compound; symmetry; case; theory; mh* (harmonic average over directions) [m_e]
SnPt2O6; No. 12; two-dimensional structure, 1 layer thick; rVV10; 1.508